Computed values

Crystal, Symmetry, System, Method, Remark, Result
SiC, "P6_3mc, hexagonal", "Cu_i at a (4,1)-type SF on the (0001) plane, 4H polytype, Zhdanov stacking sequence running towards the silicon face, in the +1 charge state", HSE06 on r²SCAN geometries (VASP), not checked against measurements; uncertain by about 0.005 eV from the potential step across the fault, "segregation energy at the lowest site near the fault centre, negative if bound, from the lower-energy side of the polar fault 0.008 eV"
Ta, "Im-3m, cubic", "O interstitial at the (112) coherent twin boundary, after a lateral shift from the ideal structure", RPBE on r²SCAN geometries, "not checked against measurements; may be too low, as whole planes slid; may not be converged with the cell's size", segregation energy at the lowest-energy site in the fault (negative = bound) -0.393 eV